| compound | symmetry | case | theory | remark | magnetic moment per atom [Bohr magnetons per atom] |
|---|---|---|---|---|---|
| IrCo5Ni | I4mm | (100) surface, 6.3 Å film | HSE | - | 1.64 |
| CoV | Pm-3m | (110) surface, 10.1 Å film | GGA-PBEsol | - | 0.60 |
| tetragonal Co$_7$IrTi$_8$ | I4/mmm | - | HSE | - | 0.44 |
| L10 FeNi | - | (110) slab, 8.7 Å film | r²SCAN+rVV10 | - | 1.78 |
| FeAs4 | C2/m | (010) surface, 11.2 Å film | GGA-PBEsol | - | 0.14 |
| Cs2RuF2I2Br2 | Fmmm | - | r²SCAN | - | 0.22 |
| FeIr$_2$Pt | - | (100)-oriented film, about 8 Å thick, with Ru for the outermost Fe | MS-B86bl | doubtful | 0.30 |
| orthorhombic Co$_3$Si | Pmmn | (100) slab, 4.0 Å film | HSEsol | - | 1.48 |
| rhombohedral F$_6$RuTl | R$\bar{3}$m | (11$\bar{2}$0) slab, 7.7 Å film | HISS | - | 0.38 |
| alpha-PbCl2-type manganous fluoride | - | (001) slab, 10.3 Å film | r²SCAN | not the ground state | 1.67 |
| tetragonal Ni$_2$Pt | I4$_1$/amd | (001) slab, 5.5 Å film | r²SCAN | - | 0.75 |
| orthorhombic AsFe$_5$ | Cmmm | - | HSE12s | - | 2.43 |
| Au$_5$Co | - | (101)-oriented film, about 11 Å thick ({331} on the underlying cubic axes), with Ag for the outermost Au | HSE12 | - | 0.37 |
| monoclinic Cr$_2$Mg$_2$O$_7$ | C2/m | (110) slab, 14.8 Å film | LDA | - | 0.18 |
| tetragonal In$_2$LaNi$_9$ | P4/mbm | (100) slab, 4.1 Å film | AM05 | - | 0.20 |
| Ta2MnFe | Fm-3m | - | mBEEF | - | 0.28 |